Simulation summary

* bare NiSi(010), in the setting Pnma, whose b is the shortest axis, surface Si atom (bonded to 4 Ni and Si, and to N of the adsorbate; level with the adsorbate-free surface's top heavy atom; one of 3 alike) beside intact adsorbed W(NtBu)2(NMe2)2, coverage 0.44 per nm²: r2SCAN+rVV10 (remark: the thin slab distorts; the surface is metastable, as it has a lower form; partly dissociated, with a bond stretched by over 18%) shortest Si–Ni bond length 2.25 angstrom, length of the longest silicon–nickel bond 2.38 angstrom, bond length d(Si-Si) 2.45 angstrom, substrate–adsorbate bond distance d(Si–N) 1.87 angstrom